Simulation summary

1. H interstitial near the amorphous ZrO₂/amorphous Al₂O₃ interface, distance to interface 1 = 2.2 Å, in a-Al₂O₃, CN(O) = 1 at q = +1, CN(Al) = 1 at q = -1: HSE06 (remark: one site in one model; a metastable level; the H stays a proton, with its electrons on the stack's own atoms; this method missed its lab check) vertical defect level above the valence band edge of amorphous ZrO₂, charge state 0 to +1 3.74 eV, energy gained by relaxing the defect in charge state +1 from the geometry of charge state 0 1.01 eV, ΔQ = (Σ mi ΔR_i²)^½ between charge states +1 and 0 3.2 amu^½ Å